Simulation summary

| crystal | system | method | remark | result |
|---|---|---|---|---|
| amorphous In-Zn oxide (In:Zn = 1:5) | Zn atom (with a share of the trapped electrons; neighbours O at 1.90 and 2.11 Å; H at 1.60 Å; nearest metal Zn at 2.88 Å; 1.6 Å from the defect) at an O vacancy with one H 2.3 Å away (charge -1; as H on metal; the missing O was bonded to 1 In and 4 Zn; the metals nearest to the vacant site are Zn at 1.5 Å, Zn at 1.7 Å, Zn at 2.0 Å, Zn at 2.4 Å and In at 2.4 Å) | LAK ΔSCF on r2SCAN geometries | not checked against measurements; a learned potential made the glass; it may ionize in a larger cell; metals trap two of the electrons, and in HSE06 such forms are almost never as stable as charge +1; without the cell's charged background, about 0.2 eV higher per unit of positive charge | Zn 2p core-level shift (CLS) from the mean Zn binding energy in the pristine film 0.71 eV |
| amorphous oxide of In and Zn in the atomic ratio 1:1 | nearest metal to an H on metal at interstitial H (charge -1) | LAK ΔSCF on r2SCAN geometries | not checked against measurements; a learned potential made the glass; without the cell's charged background, about 0.2 eV higher per unit of positive charge; some sites may ionize in a larger cell; some sites include a lasting rearrangement of the glass; most sites probably have a lower form | average Zn 2p binding energy shift for 18 sites occupied by Zn, with respect to the Zn average in the defect-free film -0.01 eV; lowest Zn 2p chemical shift from the mean zinc binding energy in the defect-free film (18 sites where the atom is zinc) -0.49 eV; Zn 2p binding energy minus its mean over Zn atoms in the defect-free film, highest of 18 sites where the atom in question is Zn 0.40 eV; mean Zn 2p binding-energy shift of the 14 sites coordinated by 3 O and 1 H, referenced to the mean for Zn in the defect-free film 0.03 eV; mean Zn 2p binding-energy shift of the 4 sites coordinated by 4 O and 1 H, referenced to the mean for Zn in the defect-free film -0.16 eV |